Calculated properties

At the DFT (r2SCAN) level, (100) cleavage of cubic BaF2 [Fm-3m] (fluorite-type structure, symmetric cut through a split atomic plane, F-terminated on both sides) (remark: this cut was chosen for its relaxed work, and a flat one may break fewer bonds) shows an energy per unit area to pull the two half-crystals rigidly apart by 1.05 Å of 1.010 J/m2, an energy per unit area to pull the two half-crystals rigidly apart by 1.4 Å of 1.349 J/m2, an energy per unit area to pull the two half-crystals rigidly apart by 1.9 Å of 1.672 J/m2, an energy per unit area to pull the two half-crystals rigidly apart by 2.6 Å of 1.896 J/m2, an energy per unit area to pull the two half-crystals rigidly apart by 3.6 Å of 2.002 J/m2 and an unrelaxed W_sep at large separation of 2.037 J/m2.
According to RPBE ΔSCF on r2SCAN+rVV10 geometries, a C atom (in C5H4N; bonded to H and 2 C; 3.7 Å above the adsorbate-free surface's top heavy atom) of reacted pyridine (split into C5H4N (on O and Pt) and H (on Pt)) on O-covered Pt(111) (0.25 ML, fcc sites, 2×2) (at a coverage of 0.94/nm²) (remark: not checked against measurements; other products may be lower) has a core-level C 1s binding-energy shift (relative to C bonded to H and 2 C in gaseous pyridine, 1.39 and 1.39 Å from its heavy neighbours, after adding the adsorbate-free surface's work function) of -1.06 eV.
According to B3LYP-D4/C-PCM, the aqueous cleavage of the Si-C bond of SiH-CH2 at a corner of the cage Si4(CH2)6, whose other corners bear H (a cluster model of SiC) by acid hydrolysis with H3O⁺ (1 M etchant, +3 explicit H2O, dissociative route) (remark: this method missed its lab check; probably too high, as the hydronium must stay beside the bond) has a free energy rise between the two structures that determine the ωB97M-V barrier (25 °C) of 167.7 kJ mol⁻¹.
At the transition-state theory with Eckart tunneling on ωB97M-V//ωB97X-D3(BJ) level, the gas-phase formation of Ti(NH2NH)(CH3)Cl2 and HCl from Ti(CH3)Cl3 and N2H4 by protonolysis (remark: this method missed its lab check on rates) shows a log10 rate constant (cm3 molecule-1 s-1, 100 °C, high-P limit) of -15.8, a log10 rate constant (cm3 molecule-1 s-1, 200 °C, high-P limit) of -15.5, a log10 rate constant (cm3 molecule-1 s-1, 300 °C, high-P limit) of -15.3 and a log10 rate constant (cm3 molecule-1 s-1, 400 °C, high-P limit) of -15.2.